Simulation summary

| Formula | System | Method | Remark | Energy change on desorption of the etch product [eV] |
|---|---|---|---|---|
| fluorinated (-111) surface of monoclinic HfO2 with 18.3 F atoms per nm² | reaction HfH2* + 2 F* → Hf vacancy + HfH2F2(g) at a top Hf atom (originally bonded to 6 F; already out on the surface, 6.3 Å from its lattice site), on a reconstructed surface, cell area 1.31 nm² | rev-vdW-DF2//r²SCAN+rVV10 | not checked against measurements; includes a rearrangement of the surface; the surface has many rebuilt forms, and lower ones may exist; the surface is metastable, as it has a lower form | 2.07 |
| β-ZrF4(100) with one ZrF4 adunit | reaction Zr(OCH3)4* → Zr(OCH3)4(g) at the added Zr atom (originally bonded to 6 F), periodic surface cell, 1.54 nm² in area | HSE06-D3(BJ)//r²SCAN+rVV10 | not checked against measurements | 3.03 |
| α-AlF3(01-12) at its sixfold site | reaction Al(py)* + 3 F* → Al vacancy + AlF3(py)(g) (py = pyridine) at a top Al atom (originally bonded to 6 F), 1.92 nm² cell | RPBE//r²SCAN+rVV10 | not checked against measurements; a state may be metastable | 2.62 |